First-principles data

Q: What does r2SCAN meta-GGA give for a (100) slab of monoclinic Ba2Ir2Ga2B (C2/m, no. 12) (outermost layer Ga, subsurface Ir)?
A: The tensile surface stress averaged over directions is 0.3 N/m.

Q: What does r2SCAN with HSE06 band edges give for Al replacing Mg in triclinic Mg4ZrN4 (P-1, no. 2) (lattice site 2i, frac. coords [0.26, 0.74, 0.5])?
A: The transition level above valence band (+1/0) is 2.38 eV and the transition level below conduction band (+1/0) is 0.03 eV.

Task: estimate the r2SCAN meta-GGA result for a (10-11) slab of rhombohedral PdGeF6 (R-3, no. 148) (outermost layer a half-occupied layer of Pd, subsurface F).
Answer: surface energy 0.67 J/m²

Q: What does r2SCAN+rVV10 with HSE06 band edges give for Al replacing Mg in monoclinic Mg2Sn2As3P (C2, no. 5) (defect formation energy minimized over growth conditions)?
A: The formation energy with Fermi level in mid gap is 0.34 eV.

Q: What does r2SCAN+U give for a (211) slab of cubic CaCu3Co4O12 (Im-3, no. 204) (outermost layer O, subsurface O)?
A: The work function is 5.66 eV.

Task: estimate the HSE06 hybrid DFT result for a (0001) slab of trigonal InSiTe3 (P-31m, no. 162) (outermost layer 3 Te, subsurface Si, from the bulk band edges).
Answer: electron affinity 4.57 eV

Task: estimate the HSE06 hybrid DFT result for a random solid solution of ZnxCd1−xS (x = 0.491) (F-43m, no. 216).
Answer: theoretical band gap 2.57 eV

Q: What does HSE06 hybrid DFT give for Nb replacing W neighboring the W vacancy in 2H-tungsten(IV) selenide (P63/mmc, no. 194)?
A: The binding energy (positive if they attract) (Fermi level at the valence band's top) is 0.59 eV, the binding energy (positive if they attract) (Fermi level at mid-gap) is 0.00 eV, the binding energy (positive if they attract) (Fermi level at the conduction band's bottom) is -0.56 eV and the binding energy (positive if they attract) (between neutral defects) is 0.59 eV.